| Formula | System | Functional | Remark | d_max(Cl-Si) within the adsorbate [Å] |
|---|---|---|---|---|
| SiCl4 on Ru/Si-terminated RuSi(110) (CsCl type) with 12.3 F/nm² precoverage | in-plane cell area 0.97 nm² | rev-vdW-DF2 | the surface itself rearranges; the layer rearranges into a lower form than its reference; an adsorbed state may be short-lived; the layer has a lower arrangement that the search missed; may include a further rebuilding of the surface | 2.04 |